r2SCAN predicts that a Sc atom occupying an Al lattice site paired with an Al vacancy defect in wurtzite aluminum nitride (remark: Sc_Al–v_Al can rearrange into a lower defect; v_Al can rearrange into a lower defect) has a binding energy (positive if they attract) (Sc_Al(0) + v_Al(+1) → Sc_Al–v_Al(+1)) of -0.04 eV, a binding energy (positive if they attract) (Sc_Al(0) + v_Al(0) → Sc_Al–v_Al(0)) of 0.03 eV, a binding energy (positive if they attract) (Sc_Al(0) + v_Al(-1) → Sc_Al–v_Al(-1)) of 0.24 eV, a binding energy (positive if they attract) (Sc_Al(0) + v_Al(-2) → Sc_Al–v_Al(-2)) of 0.22 eV and a binding energy (positive if they attract) (Sc_Al(0) + v_Al(-3) → Sc_Al–v_Al(-3)) of 0.32 eV.